DFT results

InAs (P42/mnm), (1 0 0)-oriented surface by r2SCAN+rVV10 → surface energy per unit area 0.47 J m⁻² [experiment: InAs (F-43m): surface energy 0.43 J/m² (single crystal, (110) face, indentation)]
GeMoO4 (I41md) by HSE06 (remark: the magnetic order is undecided) → maximum local magnetic moment 1.08 μB, saturation magnetization 0.38 T, energy by which FM order is favored over the best competing order 1 meV per magnetic atom
CdAg2SiTe4 (I-42m), (1 0 2)-oriented surface by r2SCAN → surface energy per unit area 0.29 J m⁻²
SnTe (Pnma) by HSE06, on the structure from r2SCAN+rVV10, of the electrons alone, at long wavelengths → refractive index from the HSE06 hybrid functional 4.393, HSE06 birefringence 0.667 [experiment: SnTe (Fm-3m): refractive index 6.5 (at 1000 nm, 298 K)]
Sn3BaO4 (P-62c) by r2SCAN → elastic shear modulus 23 GPa, modulus of elasticity 58 GPa
B20 RuGe by PBEsol → mean atomic volume 14.1 Å³ per atom
Co2MnGe (Fm-3m), (110) surface by r2SCAN → surface energy per unit area 2.06 J m⁻²
ScY3S6 (Pnnm) by r2SCAN → highest principal lattice thermal conductivity (LTC) at room temperature from an r2SCAN phonon BTE calculation 3.76 W/m·K
Mn2Mo3TiB4 (Amm2) by r2SCAN → incompressibility 249 GPa
Ta2AlO6 (P21/c), (2 1 -1)-oriented surface by r2SCAN → surface energy per unit area 0.94 J m⁻²
In6S7 (P21/m), wavelength: 2000 by HSE06 → index of refraction at λ = 2000 nm (HSE06) 2.88, HSE06 birefringence at 2000 nm 0.087
Ti6Ga2C (P4/mmm), (201) surface by r2SCAN → surface energy per unit area 2.10 J m⁻²